First-principles data

V_O defect in the vicinity of the polar-face 4H-SiC/nitrided SiO₂ interface, 2.1 Å into the amorphous SiO2 from interface 1, the Si face, (0001), of 4H-SiC against nitrided SiO2, total charge 0, reaction: Si-Si + H2O → Si-OH + H-Si by HSE06 (remark: one path at one site in one model; not checked against measurements) -> forward energy barrier 0.75 eV, reverse barrier 2.59 eV, reaction energy ΔE_r (E_FS − E_IS) -1.84 eV
hydroxylated wurtzite ZnO(0001) surface with 5.6 OH per nm² in bridge sites, N atom (in C4H12InN2; bonded to 2 C and In, and to Zn of the surface) of the adsorbed product of the step O-H* + In(NMe2)3 → O-In(NMe2)2* + HNMe2, at a coverage of 0.92/nm² by r2SCAN on r2SCAN+rVV10 geometries (remark: the slab has an unscreened polarization field; the product may have lower forms) -> N Bader charge (ground state) -1.23 e, Bader charge on N in the core-hole state, including the charge of the hole -1.19 e, screening electrons gained by the adsorbate with the core hole (Bader count, which overstates charge transfer) 0.28
fourth intermediate in the aqueous cleavage of the Si-N bond of Si(NH2)2(OH)-NHSiH3 (a cluster model of silicon nitride) by acid hydrolysis with H3O⁺, 2 further explicit waters, etchant at 1 mol/L, associative path; at this point: adduct by ωB97M-V/SMD//B3LYP-D4 -> WBI(Si–N_leaving) 0.42, partial charge on the central Si from IAO population analysis 1.78 e, leaving N atom charge (IAO) -0.92 e
CH3 adsorbed on Si-terminated C54-TiSi2(111) precovered with 17.6 Ti per nm², 1.36 nm² cell by rev-vdW-DF2 (remark: the program warned about an electronic state) -> net Bader charge of the adsorbate -0.66 e, adsorbate-induced work function change -0.03 eV, highest harmonic wavenumber of the adsorbate 2901 cm-1
Cl replacing a dangling-bond O with a single Si back bond near the interface between amorphous SiO₂ and monolayer MoS₂, within non-crystalline SiO₂, 1.5 Å from interface no. 1 by HSE06+D3(BJ) (remark: one site in one model; shallow levels aren't counted) -> charge state stable throughout the bandgap of single-layer MoS₂ 0.00 e
clean Pd(111) surface after uptake of 15.3 Br atoms/nm², cell area 0.79 nm² by r2SCAN+rVV10 (remark: a rebuilt layer, which a real surface needn't reach; its electronic state is in doubt; r2SCAN+rVV10's magnetism here may be an artefact) -> Q_Bader (mean) of added Br bound to 2 Pd -0.25 e, average Br–Pd bond length of added Br bonded to 2 Pd 2.465 angstrom
aqueous conversion of [Bi(SO4)2(H2O)6]⁻ (distorted dodecahedral, singlet, ligand bound by 2 sulfuryl O) to [Bi(SO4)2(H2O)5]⁻ (square antiprismatic, singlet, ligand bound by 3 sulfuryl O), balanced by liquid water; ligand, in any protonation state: sulfate by r2SCAN-D4/SMD//B3LYP-D4 with no outer waters (remark: not checked against measurements) -> standard free energy change ΔG° at 25 °C 6.1 kJ mol⁻¹
A-type La₂O₃, (Al_La–Hᵢ) defect complex, charge +1, C1 but nearly Cs symmetry, local vibrational mode: the 6th highest of 7 by r2SCAN -> vibration angle of the defect's Al atom with respect to the c-axis 12 deg
Sr/Si co-substituted GaN in the layered hexagonal phase, kept flat, with cation-site fractions of 8.33% and 8.33%, respectively, zero pressure, one Ga₄₀Sr₄Si₄N₄₈ SQS by r2SCAN+rVV10 (remark: the same calculation in HSE06 missed its lab check) -> calculated electronic band gap (counting any defect levels) 1.58 eV
Ge(100)-(2×1), with one H on each dimer atom, ordered monolayer of the alkene C14H25F3 (Ge-H* + R-CH=CH2 → Ge-CH2CH2R*, R = 12,12,12-trifluorododecyl), 3.13 molecules per nm², 2 per cell by BEEF-vdW on rev-vdW-DF2 geometries (remark: not checked against measurements) -> reaction energy per molecule relative to the uncoated surface and gas-phase molecules (negative = favorable) -1.99 eV
polar orthorhombic (Pca21) ZrO2 with Mg on 3.12% of the cation sites, compensating vacancies on 1.56% of the O sites and uncompensated vacancies on 1.56% of the O sites, stress-free, one quasi-random Zr31MgO62 cell, single domain, axis 1 the long one and 3 along the polarization as counted from fluorite by r2SCAN (remark: not checked against measurements) -> piezoelectric coefficient d33 -2.2 pm/V, piezoelectric coefficient d31 -3.1 pm/V, piezoelectric coefficient d32 -2.8 pm/V, piezoelectric coefficient d15 -3.4 pm/V, piezoelectric coefficient d24 9.6 pm/V, d33,f piezo coefficient of a clamped thin film (c-axis direction) -3.98 pm/V
N2 O1 Si2 (space group No. 36), Sb_Si, total magnetic moment 0 μB for q = -1 and 1 μB for q = -2 by HSE06 (remark: one charge is never the lowest (negative U); the same atoms are lower as another defect; such barriers missed their lab check, and real ones can be far lower) -> classical electron capture barrier at charge -1 from the configuration coordinate diagram 0.19 eV, Marcus electron-capture barrier, q = -1 0.11 eV
tetragonal SrTiO₃ (space group No. 140), Zn_Ti, charge -1, spin 1/2, about C1 symmetry, nucleus: Sr with 12 O at 2.51 to 2.97 Å, 2.51 Å from the atom with the most spin by HSE06 (remark: this charge is never the stable one; some of the distortion may be the host's own) -> electric quadrupole coupling constant of strontium-87 -21.3 MHz, η_Q 0.40, Voronoi spin population of the atom -0.004 electrons, s-orbital spin population in the atom's PAW sphere -0.003 electrons, N_d↑ − N_d↓ in the atom's PAW sphere -0.003 electrons
cubic Y₂O₃, Co_Y, on Y bonded to 6 O at 2.28 Å on average, magnetization 6 μB per cell at charge +2 and 5 μB per cell at charge +1, not the lowest-energy form at charge +1 by HSE06 (remark: the same atoms are lower as another defect; the spin is unsure; a lower electronic state was found; the host also self-traps holes; such energies were too low in their lab check) -> vertical optical ionization energy, hole to the valence band, initial charge state +2 1.87 eV
clean (101) face of TiO₂ in the anatase structure, Cl atom (bonded to Ti, and to Ti of the surface; one of 3 alike) of intact adsorbed TiCl4, at a coverage of 0.86/nm² by r2SCAN on r2SCAN+rVV10 geometries -> Cl Bader charge (ground state) -0.57 e, Bader charge on Cl in the core-hole state, including the charge of the hole 0.05 e, screening electrons gained by the adsorbate with the core hole (Bader count, which overstates charge transfer) 0.29, difference between the highest and lowest initial-state Cl 2p3/2 shifts of like atoms 0.12 eV
an N vacancy with added O near the interface of Si3N4 on Si(001), 2.1 Å into the amorphous Si3N4 from interface 1 by HSE06 (remark: one site in one model; this method missed its lab check) -> a_iso (29Si, atom with the most spin, q = 0) -776.0 MHz
a single P adatom on Ag(100) by transition-state theory on PBEsol with r2SCAN+rVV10's prefactor (remark: the same calculation in r2SCAN+rVV10 missed its lab check on barriers) -> Γ_hop per path in the easiest direction at 25 °C 1.8e-06 s⁻¹, Γ_hop per path in the easiest direction at 100 °C 0.0091 s⁻¹, Γ_hop per path in the easiest direction at 250 °C 150 s⁻¹, Γ_hop per path in the easiest direction at 400 °C 33000 s⁻¹
clean β-Mo₂N(001) surface, etch step *NH + HF(g) → F (on 1 Mo) + *NH-H (HF splitting its H-F bond; once the site has reacted with 1 HF), cell area 1.44 nm² by r2SCAN+rVV10 (remark: r2SCAN+rVV10's magnetism here may be an artefact; the surface is metastable, as it has a lower form) -> ΔZPE_ads (before reaction) 0.05 eV, zero-point contribution to the reaction energy, referenced to the separated reactants and taken to the product 0.13 eV
a-Ga-Zn-O (cation ratio Ga:Zn = 1:2), O atom (neighbours Ga at 1.83 Å (which has 4 O), Zn at 1.90 Å (3 O), Zn at 2.00 Å (5 O); 2.53 Å from the defect) at an O vacancy (charge +1; the missing O was bonded to 2 Ga and 1 Zn; nearest metals Zn at 1.4 Å, Ga at 2.1 Å, Ga at 2.5 Å, Ga at 2.7 Å and Ga at 3.3 Å) by LAK on r2SCAN geometries (remark: a learned potential made the glass; this form is never the stable one in HSE06) -> s-orbital spin population in the atom's PAW sphere 0.008 electrons, n_p↑ − n_p↓ within the atomic PAW sphere 0.061 electrons
H-covered Si(001)-2×1 with unrebonded SB steps, reaction BH3(g) + H* → BH2* + H2(g) (exchange with a surface group; the two bonds swap partners) at a surface Si atom at a step's edge, 4.73 nm² cell by ωB97M-V//r2SCAN+rVV10 with a CCSD(T) cluster correction (remark: not checked against measurements; a higher saddle may lie on the way; the saddle covers only a later part of the step; the saddle covers only part of the step) -> reverse reaction barrier relative to the adsorbed product state 0.14 eV
the reaction SiHCl3* → SiCl3* + H* on Co/Si-terminated CoSi(100) precovered with 1.9 (EtCp) per nm², 1.56 nm² cell by RPBE//rev-vdW-DF2 (remark: it may split as it lands; the reactant is unbound in this method, so this means little) -> barrier height from the adsorbed reactant to the transition state 0.80 eV
α-quartz SiO2(10-10) with 7.6 vicinal silanols per nm², C atom (in C2H6Al; bonded to 3 H and Al; one of 2 alike) of the adsorbed product of the step O-H* + AlMe3 → O-AlMe2* + CH4, coverage 0.76 per nm² by HSE06 ΔSCF on r2SCAN+rVV10 geometries (remark: its lab check passed, but had no case like this; the product may have lower forms) -> C 1s BE (vs. E_vac of the adsorbate-free surface, one-point calibration to experiment) 288.61 eV
hexagonal GaN, (Fe_Ga–Beᵢ) defect complex, charge +2, Cs symmetry, local vibrational mode: the highest of 5 by r2SCAN -> harmonic ¹⁴N → ¹⁵N isotope shift for an N atom 1.66 Å from the defect Be atom -4.5 cm-1
W (space group Im-3m), ordered alloy with Be on 1 of 16 W sites, neutral W15Be cell of symmetry Pm-3m, in tension along [100], other stresses relaxed by r2SCAN -> transverse strain perpendicular to the loading direction and to [010] at 1% tensile strain -0.3 %, transverse strain perpendicular to the loading direction and to [010] at 2.5% tensile strain -0.7 %, transverse strain perpendicular to the loading direction and to [010] at 5% tensile strain -1.4 %, transverse strain perpendicular to the loading direction and to [010] at 7.5% tensile strain -2.1 %, transverse strain perpendicular to the loading direction and to [010] at 10% tensile strain -2.9 %, transverse strain perpendicular to the loading direction and to [010] at 12.5% tensile strain -3.8 %